DFT results

## Ta2VWC3 [Cm]
DFT (r2SCAN) results
⟨d⟩ from the W site to its 4 NNs: 2.126 Å